First-principles data

crystal; system; theory; remark; result
ruthenium cluster (n = 6) on a monolayer WSe2 support; most stable structure located, not reacted with the substrate; PBEsol; "the same calculation in r2SCAN+rVV10 missed its lab check; its magnetic state differs between methods"; "binding energy per atom against isolated adatoms (positive if bound) 1.74 eV; energy to detach one atom as an isolated adatom 2.44 eV; energy per atom relative to the bulk metal 2.95 eV; binding energy per atom against free atoms (positive if bound) 4.82 eV; energy to split into adsorbed clusters of 3 and 3 atoms 4.37 eV"
W_5 cluster adsorbed on Ru(0001); most stable structure located, not reacted with the substrate; RPBE; the same calculation in r2SCAN+rVV10 missed its lab check; "binding energy per atom against isolated adatoms (positive if bound) 0.07 eV; energy to detach one atom as an isolated adatom 0.43 eV; energy per atom relative to the bulk metal 1.27 eV; binding energy per atom against free atoms (positive if bound) 6.38 eV; energy to split into adsorbed clusters of 3 and 2 atoms 0.68 eV"
a 4-atom Mn cluster on bare cubic TaN(100), distorted; lowest form found, unreacted with the surface; PBEsol; "the same calculation in r2SCAN+rVV10 missed its lab check; rests on an intact structure that is metastable against reacting with the surface; a soft, vacancy-free slab, unlike the real crystal"; "binding energy per atom against isolated adatoms (positive if bound) 0.72 eV; energy to detach one atom as an isolated adatom 1.19 eV; binding energy per atom against free atoms (positive if bound) 3.25 eV; energy to split into adsorbed clusters of 2 and 2 atoms 1.03 eV"
a 6-atom Bi cluster on bare tetragonal W2N(001), of the β-Mo2N type; lowest form found, unreacted with the surface; PBEsol; "the same calculation in r2SCAN+rVV10 missed its lab check; a larger cell may hold a lower, longer shape; the surface is metastable, as it has a lower form"; "binding energy per atom against isolated adatoms (positive if bound) -0.45 eV; energy to detach one atom as an isolated adatom -0.25 eV; binding energy per atom against free atoms (positive if bound) 4.36 eV; energy to split into adsorbed clusters of 3 and 3 atoms 0.70 eV"
Sb_3 on fully CH3-terminated Si(111) (one CH3 on each top Si atom); most stable structure located, not reacted with the substrate; PBEsol; "the same calculation in r2SCAN+rVV10 missed its lab check; may include a change of the surface itself"; "binding energy per atom against isolated adatoms (positive if bound) 2.03 eV; energy to detach one atom as an isolated adatom 2.62 eV; binding energy per atom against free atoms (positive if bound) 2.08 eV"
a 2-atom Zn cluster on bare monoclinic HfO2(-111); lowest form found, unreacted with the surface; HSE06+D3(BJ)//r2SCAN+rVV10; the same calculation in r2SCAN+rVV10 missed its lab check; "binding energy per atom against isolated adatoms (positive if bound) 0.03 eV; energy to detach one atom as an isolated adatom 0.07 eV; binding energy per atom against free atoms (positive if bound) 0.49 eV"
2-atom iridium nucleus on α-cristobalite SiO2(101) bearing 4.9 single (non-geminal) silanols per nm²; most stable structure located, not reacted with the substrate; PBEsol; "the same calculation in r2SCAN+rVV10 missed its lab check; may include a change of the surface itself; rests on an intact structure that is metastable against reacting with the surface; a cluster changed between flat and heaped in this method; the flat form isn't level"; "binding energy per atom against isolated adatoms (positive if bound) 1.28 eV; energy to detach one atom as an isolated adatom 2.57 eV"
ruthenium cluster (n = 3) on a bare monoclinic-phase ZrO2(-111) substrate; most stable structure located, not reacted with the substrate; PBEsol; "the same calculation in r2SCAN+rVV10 missed its lab check; rests on an intact structure that is metastable against reacting with the surface; a cluster changed between flat and heaped in this method; its magnetic state differs between methods; the flat form isn't level"; "binding energy per atom against isolated adatoms (positive if bound) 1.04 eV; energy to detach one atom as an isolated adatom 1.79 eV"